Computed values

Task: estimate the PBE0@PBE result for SnGe2O6 in C2 (-1% equibiaxial strain in (010)).
Answer: theoretical band gap 5.0 eV